Simulation summary

Within PBE0-D3(BJ)//ωB97X-D3(BJ), the vapor-phase ligand metathesis of BBr<sub>3</sub> with Si<sub>2</sub>H<sub>6</sub> giving BHBr<sub>2</sub> and SiH<sub>3</sub>SiH<sub>2</sub>Br (remark: not checked against measurements) is found to have an enthalpy change of the reaction at 298 K of -21.2 kJ mol⁻¹.

Within ωB97M-V with measured sublimation enthalpies, the reaction Ru(C2H5)Cp(CO)2(g) + 2/5 chd(g) → Ru(s) + 14/15 C6H6(g) + 19/10 C2H4(g) + 2 CO(g) (chd: 1,3-cyclohexadiene) (remark: this method missed its lab check) is found to have an enthalpy of reaction at 298 K of 0.90 eV.

Within binary-encounter-Bethe (BEB) theory on Hartree-Fock orbitals with an ωB97M-V threshold, gaseous Zr(NH2)(NMe2)2 (name: amidobis(dimethylamido)zirconium) (remark: not checked against measurements; Hartree-Fock's electronic state may differ from DFT's) is found to have a rate coefficient for ionization by electron impact (Maxwell–Boltzmann distribution, k_BT_e = 2 eV) of 2.3e-15 m³/s, a rate coefficient for ionization by electron impact (Maxwell–Boltzmann distribution, k_BT_e = 3 eV) of 9.7e-15 m³/s, a rate coefficient for ionization by electron impact (Maxwell–Boltzmann distribution, k_BT_e = 5 eV) of 4.2e-14 m³/s and a rate coefficient for ionization by electron impact (Maxwell–Boltzmann distribution, k_BT_e = 10 eV) of 1.8e-13 m³/s.

Within ωB97X-D3(BJ), the SiH<sub>2</sub>Cl<sub>2</sub> + CH<sub>3</sub>CH(CH<sub>3</sub>)OH → SiH<sub>2</sub>ClOCH(CH<sub>3</sub>)<sub>2</sub> + HCl protolysis transition state in the gas phase (singlet path) is found to have an interatomic distance R(H-Cl) of the incipient bond of 1.73 Å and a Mayer bond order of the incipient H···Cl bond of 0.37.

CNH<sub>2</sub>* → CNH* + H* on the Al-terminated RuAl(100) surface was studied in harmonic transition-state theory on optB88-vdW//rev-vdW-DF2 (remark: the same calculation in rev-vdW-DF2 missed its lab check on barriers), where its log10(k<sub>1</sub>/s⁻¹), forward step, T = 200 °C equals 5.7, its log10(k<sub>1</sub>/s⁻¹), forward step, T = 300 °C equals 7.0, its log10(k<sub>1</sub>/s⁻¹), forward step, T = 400 °C equals 7.9 and its log10(k<sub>rev</sub>/s⁻¹) at 300 °C, per site at unit coverages equals 1.2.

Within r²SCAN+rVV10, the etch step HCl(g) → Cl (on 2 Zr) + H (on 1 O) (HCl splitting its H-Cl bond, starting over Zr and O) on bare m-ZrO<sub>2</sub>(001) (1.07 nm² cell) (remark: the surface is metastable, as it has a lower form) is found to have a zero-point vibrational energy (ZPVE) contribution to the reaction energy from isolated reactants to product of 0.15 eV.

HfCl4 adsorbed on a full inhibitor layer of (dimethylamino)trimethylsilane (bound by SiMe3(NMe2) + H* → SiC3H9* + C2H7N; 2.5 per nm²), less one molecule per cell, on a-HfO<sub>2</sub> with an OH site density of 6.7 sites/nm² (1.19 nm² cell) was studied in r²SCAN+rVV10 (remark: one patch of a glass that a learned potential made), where its shortest Cl–Hf distance between the molecule and the surface (Cl in the molecule, Hf in the surface) equals 2.69 Å, its shortest Hf–O distance between the molecule and the surface (Hf in the molecule, O in the surface) equals 2.03 Å, its z-position of the precursor Hf relative to the top heavy atom of the undisturbed layer equals -3.0 Å and its q<sub>Bader</sub> of the adsorbed molecule equals -0.18 e.

Within rev-vdW-DF2 on r²SCAN+rVV10 geometries, the reaction Si-O + H2O → Si-OH + H-O of one molecule with one Si-O bond in densified a-SiO<sub>2</sub> (mean over 3 typical bonds) (remark: the same calculation in r2SCAN+rVV10 missed its lab check on reaction energies; the glass is a bond-switching model; at some sites the attacked bond doesn't fully break) is found to have a ΔE<sub>rxn</sub> (vs. free molecule + empty glass, negative = favourable) of 0.90 eV.

Within RPBE//rev-vdW-DF2, the loss of one H atom from adsorbed SiH<sub>2</sub>(CH<sub>3</sub>)<sub>2</sub> to the Mo(110) surface, leaving SiH(CH<sub>3</sub>)<sub>2</sub>* and H* (remark: not checked against measurements) is found to have a reaction energy for separately adsorbed reactants and products of -0.30 eV.

A Ga atom (bonded to 4 O and 1 H; to 4 O without the defect; 1.88 Å from the defect) at interstitial H (charge -1; as H on metal; nearest metals In at 1.8 Å, Ga at 1.9 Å, Ga at 2.5 Å, Ga at 2.8 Å and In at 3.8 Å) in a-InGaZnO<sub>4</sub> (cooling rate 3 K/ps) was studied in LAK on r²SCAN geometries (remark: such values missed their lab check; a learned potential made the glass; usually not the lowest form at this charge; includes a lasting rearrangement of the glass), where its C_Q(⁷¹Ga) equals 4.5 MHz.

Within DFT-PBEsol, the (10-16) twin grain boundary in WC-structure TaN (remark: not checked against measurements) is found to have a GBE (grain boundary energy) of 2.688 J m-2.

Within TASK on r²SCAN geometries, Zr-doped InGaZnO<sub>4</sub> (R3m, 11.1% of Ga sites substituted, 1.4×10²¹ cm⁻³) (crystal with Ga and Zn in separate layers, periodic array of neutral dopants, at the undoped r2SCAN lattice, no spin-orbit coupling) (remark: the same calculation in HSE06 missed its lab check) is found to have an optical bandgap increase with E<sub>F</sub> raised rigidly in the undoped host bands to give the same electron count of 1.265 eV, an electron optical mass (pristine host, rigid-band model, same carrier concentration) of 0.476 mₑ and an unscreened intraband plasma energy ħω_p of the dopant-free host with the Fermi level rigidly shifted to the same electron density of 1.99 eV.

A surface N atom (bonded to 3 Al, and to Al of the adsorbate; 1.8 Å below the adsorbate-free surface's top heavy atom) beside the adsorbed product of the step N-H* + AlBr3 → N-AlBr2* + HBr on AlN(10-10) surface with every topmost Al capped by one NH<sub>2</sub> and every topmost N by one H (coverage 1.08 per nm²) was studied in HSE06 ΔSCF on r²SCAN+rVV10 geometries (remark: its lab check passed, but had no case like this; the product may have lower forms), where its E<sub>B</sub>(N 1s) (adsorbate-free surface E<sub>vac</sub> = 0, calibrated to one experimental line) equals 400.83 eV and its N 1s relative binding energy (substrate line set to zero) equals -0.11 eV.

the gas-phase dissociative ionization e⁻ + RuCl3(OH) → RuCl3⁺ + OH + 2 e⁻ was studied in ωB97M-V//ωB97X-D3(BJ) (remark: not checked against measurements), where its thermodynamic energy threshold E<sub>thr</sub> at 0 K equals 12.29 eV.

Within r²SCAN+rVV10, the band of the antisymmetric Ga-O stretch of OH bonded to two Ga (mixed with the skeletal bend at OH bonded to two Ga; Ga-O stretch of OH bonded to Ga; 8 modes per cell) on OH-covered β-Ga<sub>2</sub>O<sub>3</sub>(010) with 5.8 terminal OH nm⁻² and 5.8 bridging OH nm⁻² (1.4 nm² cell) (remark: noisy force constants; less sure, as it couples to atoms that were held) is found to have a relative contribution of the named vibration to the band of 57 %.

A C atom (bonded to 4 Si at 1.85 to 1.97 Å; 3.7 Å from the defect's centre; 3.9 Å into the 4H-SiC from the interface at the Si face (0001) of 4H-SiC) at interstitial H (charge -1; 2.5 Å into the 4H-SiC from the interface at the Si face (0001) of 4H-SiC) in a stack of nitrided SiO2 on the polar faces of 4H-SiC was studied in HSE06 ΔSCF (remark: atoms' shifts narrowly missed their lab check; one small model of the interface), where its ΔE<sub>B</sub>(C 1s) relative to the same atom in the defect-free system equals -0.61 eV.

Within ωB97M-V//ωB97X-D3(BJ), gaseous RuO2Cl2 (name: dichlorodioxoruthenium) (remark: not checked against measurements; unsure, as CCSD(T) disagrees) is found to have an E(neutral) − E(anion) with both at the neutral equilibrium geometry of 3.21 eV and a vertical detachment energy (VDE) of the anion of 3.92 eV.

HF on unpassivated NiAl(110) (coverage 1.08 per nm², intact) was studied in r²SCAN+rVV10 (remark: this method missed its lab check), where its E<sub>ads</sub> (negative for stable adsorption) equals -0.27 eV.

the gas-phase dissociative electron attachment e⁻ + Ta(iPr)Cl4 → Ta(iPr)Cl3⁻ + Cl was studied in r²SCAN-D4//ωB97X-D3(BJ) (remark: not checked against measurements), where its thermodynamic energy threshold E<sub>thr</sub> at 0 K equals 2.68 eV.

Within ωB97X-D3(BJ), gaseous Pt(C2H5)Cl(CO)2 is found to have a permanent electric dipole moment (μ) of 3.78 D.

single F atom adsorbed on the bcc W(110) surface in each periodic cell (114 Å² surface cell) was studied in PBEsol + SOC + Boltzmann transport (remark: the same calculation in r2SCAN missed its lab check), where its fraction of drift momentum lost in surface scattering, 1 - p (0 if specular) equals 0.275, its (ρ<sub>film</sub> − ρ<sub>0</sub>)·t/2 for a thick film with two identical surfaces, averaged over current directions equals 4.33 μΩ cm nm, its (ρ<sub>film</sub> − ρ<sub>0</sub>)·t/2 for a thick film with two identical surfaces, j ∥ [001] equals 4.72 μΩ cm nm, its (ρ<sub>film</sub> − ρ<sub>0</sub>)·t/2 for a thick film with two identical surfaces, j ∥ [1-10] equals 3.94 μΩ cm nm, its diffuse scattering cross-section per defect, σ<sub>diff</sub> equals 23.6 Å² and its resistivity-thickness product increment from surface defects, per unit areal density (1 nm⁻²), referenced to the clean surface equals 3.72 μΩ cm nm.

an extra Cu atom in silicon-rich hydrogenated amorphous silicon nitride (SiN:H) with 13% H (mean over cells' lowest sites) was studied in DD-PBE0 on r²SCAN geometries (remark: not checked against measurements; the glass is a bond-switching model; the guest binds to a flaw of the glass in some cells), where its (+/-) CTL above the VBM equals 2.31 eV.

Al_Nb–V_Nb defect complex in NbAl<sub>3</sub> in I4/mmm, no. 139 (D022 structure) was studied in RPBE (remark: the same calculation in r2SCAN missed its lab check on diffusion in compounds), where its basal-plane migration energy equals 4.39 eV, its activation enthalpy of diffusion perpendicular to c, ΔH<sub>f</sub> + ΔH<sub>m</sub>, at stoichiometry and 300 °C equals 8.48 eV, its migration energy in the basal plane, referenced to the lowest-energy metastable state on the migration path equals 4.23 eV, its activation energy for migration along [001] equals 5.30 eV, its activation energy for diffusion along c (formation + migration), stoichiometric crystal at 300 °C equals 9.38 eV and its c-direction migration barrier E<sub>m</sub> (reference: lowest metastable intermediate on the path) equals 5.03 eV.

Within r²SCAN+rVV10, H⁺ bonded to N at the 180° (21-30) domain wall in wurtzite GaN (an IDB* with a kink every 2½ cells, whose step moves those kinks, charge +1, one defect per 87 Å² of wall) (remark: not checked against measurements; uncorrected for its images' field, which can attract the wall) is found to have an E<sub>a</sub> for the wall step through the defect, easier direction of 0.789 eV, a domain-wall step barrier through the defect, harder direction of 0.792 eV, an overall barrier to wall passage through the defect, lower-barrier direction of 1.759 eV and an overall DW propagation barrier across the defect site (harder direction) of 1.820 eV.